Computed values

[HSE06+D3(BJ)] HfSeTe in Pm (remark: doubtful): calculated lowest direct bandgap = 0.305 eV
[HISS] (110)-oriented Cu₂SnSSe₂ surface in Cmc2₁, No. 36, 17.6 Å film: calculated lowest direct bandgap = 1.200 eV
[HISS] Pb3S2Se in Immm, (001) surface, 12.7 Å film: calculated lowest direct bandgap = 1.841 eV
[HSE06] (110)-oriented Pb₂CdSeTe₂ surface in C2/m, No. 12, 12.5 Å film: calculated lowest direct bandgap = 1.578 eV
[HSE06] La₄SSe₅ in Immm, No. 71: calculated lowest direct bandgap = 1.462 eV
[r2SCAN] (110)-oriented wurtzite-derived Mg₂SbN₃ surface in Cmc2₁, No. 36, 15.4 Å film: calculated lowest direct bandgap = 1.571 eV
[r2SCAN] Al2NP in Cm: calculated lowest direct bandgap = 0.562 eV
[HSE06] (11-20)-oriented HgBiAs surface in R3m, No. 160, 10.0 Å film: calculated lowest direct bandgap = 0.873 eV
[HISS] Li2PbF6 in P-31m: calculated lowest direct bandgap = 6.401 eV
[sX-LDA] (100)-oriented InGaBSb₃ surface in Imm2, No. 44, 4.1 Å film: calculated lowest direct bandgap = 0.572 eV
[HISS] Rb2LiRhH6 in P-3m1: calculated lowest direct bandgap = 5.141 eV, orientationally averaged effective hole mass (harmonic average) = 1.897 m_e
[HSE06] (010)-oriented SrZn₂F₆ surface in C2/m, No. 12, 4.0 Å film: calculated lowest direct bandgap = 6.936 eV
[PBEsol] (100)-oriented CdHg₂Zn₂Te₅ surface in I-4m2, No. 119, 6.7 Å film: calculated lowest direct bandgap = 0.984 eV
[r2SCAN] (110)-oriented BaSrCdPBi surface in Cmc2₁, No. 36, 13.3 Å film: calculated lowest direct bandgap = 0.737 eV
[HISS] BaV₂O₆ in C2/m, No. 12: calculated lowest direct bandgap = 5.226 eV
[vdW-DF-cx] beta-NaFeO2-type ZnGeN₂: calculated lowest direct bandgap = 1.923 eV [expt.: band gap = 3.4 eV (vapor-liquid-solid grown, photoluminescence)]
[HSE06+D3] In₂TeSe in Cm, No. 8, atomically thin sheet, 2 layers: calculated lowest direct bandgap = 2.047 eV, orientationally averaged effective hole mass (harmonic average) = 1.909 m_e
[PBEsol] Cd3ZnS2Te2 in P3m1, (11-20) surface, 10.7 Å film: calculated lowest direct bandgap = 1.337 eV
[HSE06] (010)-oriented YHOSe surface in P2₁/m, No. 11, 9.9 Å film: calculated lowest direct bandgap = 3.605 eV
[HISS] CsInBr3 in P-1, (010) surface, 7.5 Å film: calculated lowest direct bandgap = 4.190 eV
[HSE06] WMoTe₄ in Cmm2, No. 35, atomically thin sheet, 2 layers: calculated lowest direct bandgap = 1.459 eV, orientationally averaged effective hole mass (harmonic average) = 0.464 m_e
[r²SCAN+rVV10+SOC] (100)-oriented IrBiS surface in Pca2₁, No. 29, 6.1 Å film: calculated lowest direct bandgap = 0.395 eV
[HISS] Mg3SSe2 in Immm, (001) surface, 11.4 Å film: calculated lowest direct bandgap = 2.602 eV
[HSE06] (100)-oriented Si₂CGe surface in Fmm2, No. 42, 5.2 Å film: calculated lowest direct bandgap = 0.890 eV
[HSE03] AlNbO4 in P2/c, (001) surface, 4.9 Å film: calculated lowest direct bandgap = 3.910 eV
[PBEsol] Th₂NBiO in I-4m2, No. 119: calculated lowest direct bandgap = 0.347 eV
[HSE06] In₅P₂AsSb₂ in Imm2, No. 44: calculated lowest direct bandgap = 0.220 eV
[HSE06] (100)-oriented Cs₂MgBr₄ surface in I4/mmm, No. 139, 5.4 Å film: calculated lowest direct bandgap = 5.176 eV
[HSE06] (001)-oriented SnS surface in P2₁2₁2₁, No. 19, 8.3 Å film: calculated lowest direct bandgap = 2.084 eV [expt.: bulk SnS (orthorhombic, Pnma): smallest direct gap = 1.3 eV (approximate)]
[HISS] (11-20)-oriented BaLaNO surface in R3m, No. 160, 7.5 Å film: calculated lowest direct bandgap = 1.943 eV
[HSE06] (100)-oriented CdHg₄Te₅ surface in Imm2, No. 44, 4.6 Å film: calculated lowest direct bandgap = 2.074 eV [expt.: bulk Hg0.8Cd0.2Te (alloy, F-43m): band gap = 0.16 eV (298 K, optical absorption)]
[HSE06+D3(BJ)] ZrSnSSe3 in Pmn21, sheet, 2 layers: calculated lowest direct bandgap = 1.109 eV